DFT results

cobalt at the (11-23)[1-100] symmetric tilt grain boundary in hcp ruthenium, one segregated atom for every 0.83 nm² of boundary; GGA-PBEsol (remark: the same calculation in r2SCAN missed its lab check); solute binding energy at the most stable site relative to a substitutional site in bulk Ru, negative if bound -0.24 eV